We ran DFT (r2SCAN) on ErFe8Al4 (I4/mmm) (remark: 4f moments left out) and found that its magnetic moment is 1.45 μB per atom.
When MgMnTe2 (P-4m2) is calculated with DFT (r2SCAN), the free path beyond which half of the heat is carried at 300 K by the Boltzmann equation in r2SCAN is 274.9 nm and the share of the heat-carrying phonons' scattering that is by four-phonon collisions at 300 K by the Boltzmann equation in r2SCAN is 27.7 %.
We ran DFT (r2SCAN) on SrBi2Ta2O9 (I4/mmm) and found that its density is 8.93 g/cm³, its energy above competing phases is 21 meV/atom and its cohesive energy is 6.00 eV/atom. Experimentally, SrBi2Ta2O9 (orthorhombic layered perovskite, Cmc21) has a density of 8.785 g/cm³ (theoretical density from lattice constants).
When TaNb3C4 (Cmmm) is calculated with DFT (r2SCAN), the magnetic moment is 0.00 μB per atom.